| compound | space group | system | method | remark | result |
|---|---|---|---|---|---|
| OsZr5 | C2/m, #12 | - | r2SCAN+rVV10 | - | volume 21.0 Å³/atom |
| Cl2Cs2F2Pd | Cmmm, #65 | - | r2SCAN+rVV10 | - | formation energy -2.05 eV/atom |
| CsF5Po | P4mm, #99 | - | DFT-PBEsol | - | volume 23.9 Å³/atom |
| H3B3O3 | R3 | - | hybrid DFT (HSE06) | - | calculated least direct gap 7.37 eV |
| Rh3Tc | R-3m, #166 | - | DFT (r2SCAN) | - | density 12.20 g/cm³; energy above competing phases 58 meV/atom; cohesive energy 5.73 eV/atom; states at Fermi level 1.09 per eV per atom |
| Cs4(N3)3Br | P4/mbm | - | DFT (r2SCAN) | - | density 3.58 g/cm³; energy above competing phases 1 meV/atom; cohesive energy 3.82 eV/atom |
| GeHf3O8 | P2/c, #13 | - | a symmetry test for piezoelectricity | - | largest harvesting figure e31,f²/ε 0.0 GPa; hydrostatic piezoelectric coefficient 0.0 pC/N; largest piezoelectric shear coefficient 0.0 pC/N; largest coupling of a shear thickness vibration 0.0 % |
| LiP2S6Y | P-31c, #163 | - | r2SCAN+D4 | - | magnetic moment 0.00 μB/atom |
| Ga37Rh5Zn2 | P422, #89 | wavelength: 633, thickness: 10 | r2SCAN, from the optical spectrum | - | plasma energy of the free electrons 3.29 eV |
| InPd3Se2Tl | R-3m, #166 | - | PBEsol with the coupling to phonons | - | Sommerfeld coefficient γ 8.88 mJ/(mol K²) |
| FrO6TaU | Pnma, #62 | - | DFT (r2SCAN) | - | calculated least direct gap 2.15 eV |
| Ba2FGa2H9 | R3, #146 | - | DFT (r2SCAN) | - | magnetic moment 0.00 μB/atom |
| Pm3Se2Sn | Immm, #71 | - | r2SCAN+rVV10 | 4f moments left out | magnetic moment 0.00 μB/atom |
| S4W2Xe | P-6m2, #187 | - | r2SCAN+rVV10 | - | volume 25.2 Å³/atom |
| KSbZn | P6_3/mmc, #194 | - | r2SCAN+rVV10 | - | magnetic moment 0.00 μB/atom |
| MgS (magnesium sulfide) | P6_3/mmc, #194 | - | r2SCAN+rVV10 | - | electron effective mass 0.33 m_e |
| NaPd2Tl3 | P6/mmm, #191 | - | DFT (r2SCAN) | - | magnetic moment 0.00 μB/atom |
| Ca2S6SnSr3 | P1, #1 | - | DFT (r2SCAN) | - | formation energy -2.10 eV/atom |
| AsNi2Sn | P-6m2, #187 | element: Sn | r2SCAN, calibrated | - | isomer shift of ¹¹⁹Sn 1.86 mm/s |
| MgHCl | Pnma | - | DFT (r2SCAN) | - | density 1.98 g/cm³; energy above competing phases 49 meV/atom; cohesive energy 2.95 eV/atom |
| InGa2N3 | Cmc21 | - | a calculation of effective masses (r2SCAN on HSE06's structure, without spin-orbit coupling) | - | mean hole mass 1.52 mₑ; density-of-states mass of the electrons 0.14 mₑ; electron mass in the lightest direction 0.14 mₑ; electron mass in the heaviest direction 0.15 mₑ; electrons' distance to the next band at their edge 2.69 eV; density-of-states mass of the holes 2.39 mₑ |
| CaCsO4Ta | R-3, #148 | gap: HSE06, wavelength: 589, thickness: 500 | an independent-particle absorption spectrum (r2SCAN, shifted to HSE06's gap) | - | calculated height of the onset of absorption above the band gap 0.38 eV; spread of the onset of absorption between polarisations 0.25 eV; absorption coefficient at 589 nm 0.00 per μm; limiting solar efficiency of a film 500 nm thick 0.0 %; refractive index at 589 nm 1.72; birefringence at 589 nm 0.030 |
| Ba3Ge2O4Te3 | R3m, #160 | - | an independent-particle absorption spectrum (r2SCAN, shifted to G0W0's gap) | - | birefringence at 285 nm 0.087; refractive index at 285 nm 2.52; calculated height of the onset of absorption above the band gap 0.52 eV |
| CsSbF4 (cesium tetrafluoroantimonate(III)) | P2_1, #4 | - | DD-r2SCANH with spin-orbit coupling | - | excess of the least direct gap over the band gap by DD-r2SCANH 0.04 eV |